VBr3 [R-3], sheet, 1 layer
functional: optB88-vdW
magnetization M: 0.5 μB/atom

intermetallic TiAu2(0 0 1) surface [#139], slab thickness = 4.2 Å
functional: r²SCAN
magnetization M: 0.5 μB/atom

nickel zinc cadmium oxide (Ni4ZnCdO8) [#82]
functional: PBEsol
magnetization M: 0.3 μB/atom

cobalt aluminide, (110)-oriented film, thickness of about 8 Å, with substitution of the outermost Al by Pt
functional: PBE
magnetization M: 0.8 μB/atom

VO2, (100) film, about 9 Å thick, with S for the outermost O
functional: r²SCAN
magnetization M: 0.3 μB/atom

Ni [Fm-3m]
functional: SCAN
magnetization M: 0.8 μB/atom
experiment: saturation moment per atom = 0.6 μB (fcc)

KFe2As2 [I4/mmm], (101) surface, 3.6 Å film
functional: PW91
magnetization M: 0.9 μB/atom

intermetallic MoFePtNi(1 1 0) surface [#99], slab thickness = 7.6 Å
functional: PBE
magnetization M: 0.8 μB/atom